DFT results

Crystal; Symmetry; Functional; Result
tetragonal Mg2Co5NiB2; P4/mbm, tetragonal; DFT-r2SCAN; "ρλ figure of merit along the worst transport axis 43.8 ×10⁻¹⁶ Ω m²; current spin polarization 53 %"
tetragonal ordered In0.75Ga0.25Sb; I-42m, tetragonal; r²SCAN+rVV10; V/N 33.0 Å3/atom
orthorhombic Nb5Rh; Cmmm, orthorhombic; DFT-r2SCAN; "Im ε_inter at ħω = 3 eV 16; Im ε_inter at ħω = 5 eV 15"
Sr5Cu2In; I4/mcm; DFT-r2SCAN; "mean Bader basin volume V_Bader of Sr 25.9 Å³; mean Bader basin volume V_Bader of Cu 39.1 Å³; mean Bader basin volume V_Bader of In 71.7 Å³"
hexagonal Ag3Ni2O4; P63/mmc, hexagonal; DFT-r2SCAN; "mean Bader basin volume V_Bader of Ag 16.3 Å³; mean Bader basin volume V_Bader of Ni 7.5 Å³; mean Bader basin volume V_Bader of O 10.2 Å³"
FrRbCu2Te2; Cm; r²SCAN+rVV10; "electron effective mass m_e* at 7° to [10−1] 0.34 m_e; effective mass of electrons in the plane perpendicular to that direction 0.26 m_e"
monoclinic NiP4; C2/c, monoclinic; DFT-r2SCAN; enthalpy of formation -0.20 eV atom⁻¹
tetragonal HfNb4Mn5; P4/mmm, tetragonal; DFT-r2SCAN; "D(E_F) with spin-orbit interaction 0.33 per eV per atom; cohesive energy E_c including the spin-orbit interaction 4.75 eV atom⁻¹"
orthorhombic Y4Pt3Ga; Pmm2, orthorhombic; DFT-r2SCAN; "average Y Bader charge 1.70 e; average Pt Bader charge -1.88 e; average Ga Bader charge -1.18 e"
monoclinic Mg3FeO4; C2/m, monoclinic; r²SCAN+U shifted to the HSE06 gap; "energy at which direct absorption first reaches 1 per micrometre 4.66 eV; computed absorption onset energy minus bandgap 1.14 eV; energy at which direct absorption first reaches 10 per micrometre 5.75 eV; α_dir(589 nm) 0.00 per μm; ideal solar cell efficiency η (thickness L = 0.5 μm, direct absorption) 0.0 %"
monoclinic Ac2(CN2)S2; C2/m, monoclinic; DFT-r2SCAN; "electric field gradient V_zz at Ac -6.17 ×10²¹ V/m²; quadrupole asymmetry parameter for actinium 0.42; electric field gradient V_zz at C -4.24 ×10²¹ V/m²; quadrupole asymmetry parameter for carbon 0.01; electric field gradient V_zz at N 1.21 ×10²¹ V/m²; quadrupole asymmetry parameter for nitrogen 0.08"
hexagonal lithium borohydride; -; DFT-r2SCAN; "mean Bader basin volume V_Bader of Li 3.9 Å³; mean Bader basin volume V_Bader of B 4.3 Å³; mean Bader basin volume V_Bader of H 11.3 Å³"
Sr2Ir4SnAs3; P-4m2; DFT-r2SCAN; "small-sphere absorption in water over the 400–700 nm range 21 μm²/μm³; small-sphere absorption in water over the 700–1350 nm range 5.8 μm²/μm³"
trigonal MnTaVO6; P-31c, trigonal; r²SCAN+U; "Mn 3d electron count per atom (filled states) 5.1; centroid of the occupied Mn 3d PDOS (E_VBM = 0) -2.30 eV; Ta 5d electron count per atom (filled states) 2.3; centroid of the occupied Ta 5d PDOS (E_VBM = 0) -4.74 eV; V 3d electron count per atom (filled states) 2.8; centroid of the occupied V 3d PDOS (E_VBM = 0) -4.48 eV"
orthorhombic La3PtCu3; Imm2, orthorhombic; DFT-r2SCAN; V/N 23.9 Å3/atom
Cu8SiS6; Pmn21; DFT-r2SCAN; "effective electron mass in the b direction 0.29 m_e; electron effective mass along a 0.31 m_e; electron mass parallel to the c-axis 0.31 m_e"